Calculated properties

## rhombohedral ordered LaSc0.5Al0.5N2 (space group R3m)
PBEsol results
E_form: -1.28 eV atom⁻¹

## rhombohedral RuCo2PtSi4 (space group R-3m)
PBE results
E_form: -0.35 eV atom⁻¹

## CdI2-type tin diselenide
MACE-MPA-0 (machine-learned potential) results
remark: doubtful: it includes the strain energy of another functional's geometry
E_form: -0.34 eV atom⁻¹
measured: formation enthalpy = -124.7 kJ/mol (298 K)

## trigonal Cu2GaScO4 (space group P-3m1)
MACE-MPA-0 (machine-learned potential) results
E_form: -1.97 eV atom⁻¹

## CGeSi10 (space group Cm)
MACE-MPA-0 (machine-learned potential) results
E_form: 0.14 eV atom⁻¹

## hexagonal AlBNP (space group P-6m2)
PBE+D3(BJ) results
E_form: -0.46 eV atom⁻¹

## PdPt5 (space group P-6m2)
r2SCAN results
remark: doubtful: it includes the strain energy of another functional's geometry
E_form: 0.05 eV atom⁻¹

## monoclinic NaLi2F3 (space group P2/m)
PET-MAD-S 1.6 (machine-learned potential) results
E_form: -3.06 eV atom⁻¹